DFT results

B2 CaPd by DFT (PBEsol) -> ν (Hill average) 0.349, longitudinal wave velocity of the polycrystalline aggregate 3.970 km s⁻¹, transverse acoustic velocity vT in polycrystalline form 1.914 km s⁻¹, ΘD (elastic) 232.1 K
B1 lead(II) telluride by DFT (PBEsol) -> ν (Hill average) 0.247, longitudinal wave velocity of the polycrystalline aggregate 3.127 km s⁻¹, transverse acoustic velocity vT in polycrystalline form 1.811 km s⁻¹, ΘD (elastic) 185.8 K; vs experimental value: Poisson's ratio 0.26, longitudinal speed of sound 2910 m/s, or 2.91 km/s (rock-salt, ultrasonic), transverse speed of sound 1610 m/s (rock-salt, ultrasonic), Debye temperature 128 K